DFT results

Compound	Symmetry	Functional	Remark	Highest phonon wavenumber at q = 0 (without LO–TO splitting) [cm-1]
TiSiC2	R3m	PET-MAD-S 1.6+D3(BJ) (machine-learned potential)	without LO-TO splitting	882
Sc2PdAg	Fm-3m	DFT-PBEsol	without LO-TO splitting	228
SrLa2SnO6	P21/c	DFT-PBEsol	without LO-TO splitting	583
MgIn2	C2/c	SevenNet-l3i5 (machine-learned potential)	doubtful; without LO-TO splitting	138
V2RhC	P63/mmc	DFT-PBEsol	without LO-TO splitting	730
Pt3Au2Cu4	C2/m	DFT-PBEsol	without LO-TO splitting	215
ordered Hg0.6Zn0.4Te	Imm2	Stillinger-Weber (force field)	without LO-TO splitting	259
IrAsTe	Pca21	MACE-MPA-0+D3(BJ) (machine-learned potential)	without LO-TO splitting	240
Sc3Ru2Co	Cmmm	SevenNet-0 (machine-learned potential)	without LO-TO splitting	234
LiMgInO3	Imm2	SevenNet-0+D3(BJ) (machine-learned potential)	without LO-TO splitting	551
LaRhAsF	P4/nmm	PET-MAD-S 1.6 (machine-learned potential)	without LO-TO splitting	250
NaIrS2	P-3m1	DFT-PBEsol	without LO-TO splitting	343
TiNb2V	F-43m	DFT-PBEsol	without LO-TO splitting	230
Zr3Ti2TaN6	C2/m	PET-OMAD-S (machine-learned potential)	without LO-TO splitting	572
Hf3Co2NiSi3	P3m1	DFT-PBEsol	without LO-TO splitting	351
TaRuCu2	I4/mmm	DFT-PBEsol	without LO-TO splitting	239
BaMoF6	R-3	DFT-PBEsol	without LO-TO splitting	621
Fe5Co3Pt2	P4/mmm	DFT (r2SCAN)	without LO-TO splitting	299
BaScAu	P4/nmm	DFT-PBEsol	without LO-TO splitting	221
Hf4SnS10	C2/m	PET-OMAD-S+D3(BJ) (machine-learned potential)	without LO-TO splitting	338
VPt3Zn2	P4/mmm	DFT-PBEsol	without LO-TO splitting	283
Pt4CuSn	C2/m	DFT-PBEsol	without LO-TO splitting	212
WMoSeTe3	Pmn21	rVV10	without LO-TO splitting	277
CaSiN2	I-42d	PET-OMat-S (machine-learned potential)	without LO-TO splitting	886
Ti2PtAl3	Cmmm	DFT-PBEsol	without LO-TO splitting	356
Cs2VCl4Br2	I4/mmm	DFT-PBEsol	without LO-TO splitting	323
Ti2Au3	P4/nmm	DFT-PBEsol	without LO-TO splitting	289
LaAu2GaSn	P4/nmm	MACE-MPA-0 (machine-learned potential)	without LO-TO splitting	188
MoRuNi	P21/m	DFT-PBEsol	without LO-TO splitting	262
Mg4TiPt5	P4/mmm	DFT-PBEsol	without LO-TO splitting	321
Ti2TaNbC3	R3m	PET-OMat-S (machine-learned potential)	without LO-TO splitting	661
ScZr2Ni2	P4/mbm	MACE-MPA-0 (machine-learned potential)	without LO-TO splitting	184